DFT results

When gaseous RuF2Cl⁻ (quintet, anion of: chlorodifluororuthenium) is calculated with ωB97X-D3(BJ), the harmonic frequency ω_1 (of 6 modes, lowest first) is 66 cm-1, the harmonic frequency ω_2 (of 6 modes, lowest first) is 74 cm-1, the harmonic frequency ω_3 (of 6 modes, lowest first) is 111 cm-1, the harmonic frequency ω_4 (of 6 modes, lowest first) is 291 cm-1, the harmonic frequency ω_5 (of 6 modes, lowest first) is 479 cm-1 and the harmonic frequency ω_6 (of 6 modes, lowest first) is 490 cm-1.

We ran a collision-limit estimate on ωB97M(2)//PBE0-D3(BJ) with Lindemann falloff on the gas-phase reaction Al(CH2CHCH2)(CH3)2 → Al(CH2CHCH2)(CH3) + CH3 (remark: not checked against measurements) and found that its log10 of the upper limit to the rate constant in s⁻¹ at 300 °C in 100 Pa of N₂ is -13.2.

When copper arsenide (Cu₂As) [P4/nmm] is calculated with r²SCAN, the unit-cell parameter a is 3.780 Å and the length of lattice vector c is 5.866 Å. In experiments on it, a = 3.788, c = 5.942 Å (Cu2Sb type).

When aluminum substituted for hafnium in a stack of orthorhombic Hf₀.₅Zr₀.₅O₂ sandwiched between TiN(111) electrodes with 5.6 extra oxygen atoms per square nanometer (site with 7 O ligands inside the orthorhombic Hf₀.₅Zr₀.₅O₂ layer, 3.1 Å away from the electrode's last atomic plane at interface 1, areal concentration 6.3×10¹³ per cm²) is calculated with HSE06 (remark: one site in one model; run without spin; a hybrid's energy for a metal is a doubtful reference; not checked against measurements), the formation energy at the Fermi level of the electrode, with fcc Al and hcp Hf as reservoirs is 0.86 eV.

When an O dopant on a C site next to interstitial H in zinc-blende carborundum (energetically preferred configuration in each charge state) is calculated with DD-r2SCAN (remark: not checked against measurements), the trace of the relaxation volume tensor for q = +1, EF at the VBM is 3.7 Å³, the trace of the relaxation volume tensor for q = +1, EF at the CBM is 3.4 Å³, the (dE_f/dε_∥)_min over orientations, (001) biaxial strain, tension positive, q = +1, EF = E_VBM is -140 meV/%, the (dE_f/dε_∥)_max over orientations, (001) biaxial strain, tension positive, q = +1, EF = E_VBM is 63 meV/%, the dE_f/dε for uniaxial stress ∥ [110] (ε > 0 in tension, q = +1, EF = E_VBM, min. over orientations) is -74 meV/% and the strain coefficient of the formation energy (tension positive) for uniaxial loading along [110] with free lateral relaxation, most positive over orientations, charge +1, Fermi level at EV is 35 meV/%.

We ran r²SCAN on V_O+H+F near the interface of amorphous Al₂O₃ on amorphous InGaZn₄O₇ (at a depth of 0.2 Å in amorphous Al₂O₃ from interface 1) (remark: one site in one model; not checked against measurements) and found that its binding energy (positive if bound) relative to a free H atom and a free F atom (charge 0 before and after) is 7.52 eV.

We ran r2SCAN with HSE06 band edges on a H dopant on a N site in alpha-trisilicon tetranitride [P31c] (substitutional 2a site bonded to 3 Si, mean bond length at the site 1.73 Å, chemical-potential limit that minimises the formation energy, μ_H − μ_H(elemental) = -0.71 eV, μ_N − μ_N(elemental) = -2.23 eV) (remark: an unsure finite-size correction; not checked against measurements) and found that its formation energy E_f of the defect with charge -3 for a Fermi level at the top of the valence band is 18.46 eV and its formation energy E_f of the defect with charge -4 for a Fermi level at the top of the valence band is 24.18 eV.

When a Zn atom (bonded to 4 O at 1.98 to 2.06 Å) in non-crystalline In-Zn oxide of metal composition In:Zn = 1:2 (pristine structure from quench run 1) is calculated with HSE06 on r2SCAN geometries (remark: such values missed their lab check; a learned potential made the glass), the ⁶⁷Zn NQCC (C_Q) is 18.7 MHz.

When N at the Σ27 (115) symmetric tilt grain boundary (tilt axis [1-10]) in fcc Cu (1.00 nm² per solute atom) is calculated with r²SCAN (remark: only its sign was checked against measurements), the change in Griffith work of interfacial separation per solute atom (Rice-Wang, negative if embrittling), solute at the energetically preferred site on either fracture surface is -0.97 eV and the areal change in separation energy caused by the solute, for the most favorable site on either fracture surface is -0.16 J m-2.

We ran r²SCAN on an N dangling bond (backed by two Si) with added H near the interface of Si3N4 on Si(001) (4.2 Å into the amorphous Si3N4 from interface 2) (remark: one site in one model; a lower structure may be missing; not checked against measurements) and found that its binding energy (positive if bound) relative to interstitial H 4.3 Å into the amorphous Si3N4 (Fermi level at the VBM of Si) is 1.69 eV, its binding energy (positive if bound) relative to interstitial H 4.3 Å into the amorphous Si3N4 (Fermi level at mid-gap of Si) is 1.69 eV and its binding energy (positive if bound) relative to interstitial H 4.3 Å into the amorphous Si3N4 (Fermi level at the CBM of Si) is 1.58 eV.

When the reaction AlH(iPr-amd)* → AlH* + iPr-amd* on Co(0001) (iPr-amd: N,N'-diisopropylacetamidinate) is calculated with harmonic transition-state theory on RPBE//rev-vdW-DF2, the log10 of the forward rate coefficient in s⁻¹ at 200 °C is 8.4, the log10 of the forward rate coefficient in s⁻¹ at 300 °C is 9.2, the log10 of the forward rate coefficient in s⁻¹ at 400 °C is 9.8 and the log10 of the reverse rate coefficient in s⁻¹ per surface site at 300 °C, for unit coverages of the reacting species is 3.8.

When atomic N adsorbed on amorphous HfO2 with 6.7 F per nm² (0.84 adsorbates per nm²) is calculated with RPBE-D3//r2SCAN+rVV10 (remark: not checked against measurements; one small patch, and a learned potential made the glass; the surface is metastable, as it has a lower form; a bond of the surface opens), the binding energy to the surface (negative if bound) is -1.78 eV and the adsorption energy per half N₂ molecule consumed, free N₂ as reference is 3.28 eV.

We ran PBEsol on HSE06 geometries on a Hf dopant on an In site next to a vacancy on the In sublattice in indium gallium zinc oxide [P2/m] (Ga and Zn ordered in rows, charge -1, spin 1/2, on the In site with 6 O at a mean 2.19 Å and the In site with 6 O at a mean 2.19 Å, about C1 symmetry, nucleus: Zn with 5 O at 1.97 to 2.20 Å, 2.02 Å from the atom with the most spin) (remark: the isotropic part lacks core polarization) and found that its ⁶⁷Zn Fermi contact parameter a is -23.4 MHz and its ⁶⁷Zn dipolar hyperfine coupling T (A∥ = a_iso + 2T) is 5.95 MHz.

When single missing O atom in a stack of monoclinic HfO₂(010) between two TiN(001) electrodes with 7.5 further O atoms per nm² (N = 9.4×10¹³ cm⁻², m-HfO₂ site coordinated to 3 Hf, 6.7 Å from the electrode's outermost plane at interface 2) is calculated with LAK (remark: one site in one model; includes a wider rearrangement of the stack; a lone defect's would differ; not checked against measurements), the E_f at the electrode's EF (O₂ molecule reference) is 5.82 eV, the scavenging reaction energy, this site's O to an inner N site of the electrode with the N pushed interface-ward or into the interface, negative if favorable is 5.24 eV, the O scavenging energy, site to pre-existing electrode N vacancy (negative if favorable) is 0.63 eV and the segregation energy of this site's O to the nearer interface (negative = segregation favored) is 3.57 eV.

When Ru(CH3NC(CH3)NCH2)(Me-amd)(CO)2 adsorbed on Al-terminated RuAl(100) (Me-amd: N,N'-dimethylacetamidinate) is calculated with optB88-vdW//rev-vdW-DF2 (remark: the same calculation in rev-vdW-DF2 missed its lab check; some starts fell apart, so it may be short-lived), the formation energy w.r.t. Ru(s) + CH₄(g) + NH₃(g) + H₂O(g) + H₂(g) is 8.53 eV.

When the reaction Ru(EtCp)(dmpd)* → Ru(dmpd)* + (EtCp)* on Ru(0001) precovered with 0.6 dmpd per nm² (1.59 nm² cell, dmpd: 2,4-dimethylpentadienyl) is calculated with harmonic transition-state theory on optB88-vdW//rev-vdW-DF2 (remark: the same calculation in rev-vdW-DF2 missed its lab check on clean surfaces' barriers; DFT didn't follow the whole path; the saddle is mainly another motion than the bond's breaking; may be too fast, as any rise to the separated fragments isn't counted), the log10 of the forward rate coefficient in s⁻¹ at 200 °C is 0.8, the log10 of the forward rate coefficient in s⁻¹ at 300 °C is 2.8 and the log10 of the forward rate coefficient in s⁻¹ at 400 °C is 4.3.

When an antiparallel bilayer of MgCl2 on H-MoTe2 with its upper layer shifted 5/12 of the cell's long diagonal from AbA AcB stacking (sites lettered from the bottom, anions in capitals, strained to a common lattice, AbA BaC is at 1/3) is calculated with r2SCAN+rVV10 (remark: not checked against measurements), the total energy referenced to the AbA BaC-stacked structure is 6.46 meV per unit cell, the van der Waals gap (distance between facing atomic planes) is 3.514 Å and the electrostatic potential difference (vacuum above minus vacuum below) is 145.9 mV.

We ran harmonic transition-state theory on r2SCAN+rVV10//rev-vdW-DF2 on the loss of one F atom from adsorbed TiHNF to the N/Ti-terminated TiN(100) surface, leaving TiHN* and F* (remark: the same calculation in rev-vdW-DF2 missed its lab check on barriers) and found that its log10 of the forward rate coefficient in s⁻¹ at 200 °C is -8.7, its log10 of the forward rate coefficient in s⁻¹ at 300 °C is -4.9, its log10 of the forward rate coefficient in s⁻¹ at 400 °C is -2.2 and its log10 of the reverse rate coefficient in s⁻¹ per surface site at 300 °C, for unit coverages of the reacting species is 5.7.

When a Si₂Ge≡Si• centre near the interface of SiO₂ on Si₀.₅Ge₀.₅(001) pseudomorphically strained to Si (0.8 Å into the Si0.5Ge0.5 from interface 2, total charge 0, reaction: Si• + HF → Si-F + H) is calculated with r2SCAN + transition-state theory with a kT/h prefactor (remark: one path at one site in one model; the released atom ends up bonded, not free; not checked against measurements), the log₁₀ of the forward reaction rate (s⁻¹) including zero-point energy at 125 °C is -0.3, the log₁₀ of the forward reaction rate (s⁻¹) including zero-point energy at 400 °C is 5.3, the log10 of the backward rate constant in s⁻¹, including ZPE correction, at 125 °C is -12.3 and the log10 of the backward rate constant in s⁻¹, including ZPE correction, at 400 °C is -1.8.

We ran r²SCAN on wurtzite GaN with La on 8.33% of the cation sites ((0001) film at +2% biaxial strain, one quasi-random Ga44La4N48 cell, single domain) (remark: not checked against measurements) and found that its piezoelectric modulus e33 is 1.10 C m⁻², its piezoelectric modulus e31 is -0.25 C m⁻², its piezoelectric modulus e15 is -0.22 C m⁻² and its effective piezoelectric stress coefficient e31,f of a clamped film is -0.58 C m⁻².

When N occupying the oxygen site in a-Ga₂O₃ (O site, originally CN = 3 with r(O–Ga) = 1.81, 1.89, 1.90 Å, EC − EF = 0, w.r.t. ½N₂ and ½O₂) is calculated with HSE06 (remark: a learned potential made the glass; not checked against measurements, and a related check on crystals missed; one site in one model), the formation energy of the defect in the +1 charge state is 6.05 eV and the formation energy of the defect in the -1 charge state is 3.32 eV.

We ran rev-vdW-DF2 on atomic F adlayer on Mo(321) (supercell area of 1.11 nm²) (remark: the surface itself rearranges; may be far too high, as forms that rebuild the surface were set aside) and found that its work function Φ at 21.6 nm⁻² is 6.94 eV, its mean Bader charge per adsorbate at 21.6 per nm² is -0.63 e, its work function Φ at 23.4 nm⁻² is 6.98 eV and its mean Bader charge per adsorbate at 23.4 per nm² is -0.63 e.

When the hydrolytic cleavage of Si(OSiH₃)(CH₃)₂-OSiH₃ (model cluster for low-k SiOCH) at its Si–O bond with the aid of H₃PO₄ in aqueous medium (1 M etchant, 3 more waters treated explicitly, associative channel, distinct from the lowest-lying path found) is calculated with r2SCAN-D4/SMD//B3LYP-D4 (remark: this method missed its lab check), the activation free energy at 25 °C (largest rise from the reactants or any earlier minimum) is 110.1 kJ/mol.

We ran RPBE on C11b MoSi₂ with Zn substituted on Mo sites at the (112)[1-10] symmetric tilt grain boundary (0.82 nm² per solute atom) (remark: not checked against measurements) and found that its change in Griffith work of interfacial separation per solute atom (Rice-Wang, negative if embrittling), solute at the energetically preferred site on either fracture surface is -2.09 eV.

When the etch step (*O)3Si(OH) + HF(g) → (*O)3SiF + H2O(g) (HF replacing OH, with a neighbouring group of the surface as the proton's relay) on α-quartz SiO2(10-10) with 7.6 vicinal silanols per nm² (cell area 1.31 nm²) is calculated with transition-state theory on HSE06-D3(BJ)//r2SCAN+rVV10 with a ωB97M-V cluster correction (remark: r2SCAN+rVV10 missed its lab check on barriers; a higher saddle may lie on the way), the log base 10 of the number of barrier crossings per second per open site from the gas at 25 °C and 1 Torr is -16.0, the log base 10 of the number of barrier crossings per second per open site from the gas at 250 °C and 1 Torr is -8.2, the log base 10 of the number of barrier crossings per second per open site from the gas at 600 °C and 1 Torr is -4.1, the log10(k/s⁻¹) for barrier crossing from the adsorbed state at 25 °C is -15.7, the log10(k/s⁻¹) for barrier crossing from the adsorbed state at 250 °C is -3.7 and the log10(k/s⁻¹) for barrier crossing from the adsorbed state at 600 °C is 2.7.

When the first transition state in the aqueous cleavage of the Si-N bond of Si(NH2)(OH)2-NHSiH3 (a cluster model of silicon nitride) by HF with H3O⁺ (3 further explicit waters, etchant at 1 mol/L, its parts already together, associative path; at this point: Si-F forms) is calculated with B3LYP-D4/C-PCM, the Si(central)–N(leaving) bond length is 1.690 Å, the magnitude of the unstable-mode frequency is 103 cm-1, the incipient Si–F bond length is 2.558 Å and the angle θ between the incipient bond and the bond to the leaving group (LG) is 80 deg.

When a Sb dopant on a P site in zinc-blende aluminium phosphide [F-43m] (defect charge q = 0, n_def = 1 × 10^20 cm^-3, T = 300 K, RTA solution) is calculated with r2SCAN + T-matrix and Boltzmann transport (remark: this method missed its lab check), the phonon frequency at 50% cumulative lattice thermal conductivity is 3.8 THz and the Λph at 50% cumulative κph is 83 nm.

When interstitial Si in IrSi [Pnma] is calculated with RPBE + transition-state theory with r2SCAN vibrations (remark: the same calculation in r2SCAN missed its lab check on diffusion in compounds; the perfect crystal would probably distort at 0 K; a lower path may exist; the crystal distorts easily, so it may depend on the cell), the log10 of the defect diffusion coefficient along the a axis in cm²/s at 300 °C is -9.8.

We ran r2SCAN+rVV10 on the band of the Mo-O stretch of O bonded to Mo (one mode per cell) at the reacting site after the step MoO2Cl2 → MoO2Cl* + Cl* on bare Si(100), with buckled dimers (p(2×2)) (1.2 nm² cell) (remark: the product may have lower forms) and found that its vibrational frequency in the harmonic approximation is 1026 cm-1.

When the reaction Ta((CH3)3CN)(N(CH3)2)2(NH3)* → Ta((CH3)3CN)(N(CH3)2)(NH3)* + N(CH3)2* on N-terminated ε-TaN(10-11) is calculated with RPBE//rev-vdW-DF2 (remark: the barrier may be too low, as DFT didn't follow the whole path), the intrinsic activation energy of the surface step, from the adsorbed reactant is 0.79 eV.

We ran r2SCAN-D4/SMD//B3LYP-D4 with no outer waters on aqueous complex formation ([Zn(H₂O)₆]^2+ + C₃H₆NO₃^- = [Zn(C₃H₆NO₃)(H₂O)₄]^+ + 2 H₂O) (ligand, in any protonation state: L-serinate) (remark: the same calculation in ωB97M-V/SMD missed its lab check; the method's mean absolute error on like measurements is 8.8 log units) and found that its base-10 logarithm of the binding constant K at 25 °C is 12.1.

When Ni₂CuSn intermetallic [Fm-3m] (after r2SCAN structural relaxation) is calculated with HSE06 + Boltzmann transport with a constant mean free path (remark: not checked against measurements; the lattice has imaginary phonons at 295 K in one or more functionals), the transverse orbital magnetoresistance ratio averaged over three axes for field times mean free path of 100 T nm is 0.60 %, the transverse orbital magnetoresistance ratio averaged over three axes for field times mean free path of 1000 T nm is 16 %, the ordinary (orbital) longitudinal magnetoresistance averaged over three axes at a field–mean-free-path product of 100 T nm is 0.13 % and the ordinary (orbital) longitudinal magnetoresistance averaged over three axes at a field–mean-free-path product of 1000 T nm is 4.7 %.